Q: What does PET-OMat-S (machine-learned potential) give for CaTiB$_4$C$_4$ (space group P4/m, no. 83) (-2% (001) biaxial strain)?
A: The volume is 9 Å³ per atom.

Q: What does PET-OMat-S (machine-learned potential) give for CoNi$_3$ (space group Cmmm, no. 65)?
A: The volume is 11 Å³ per atom.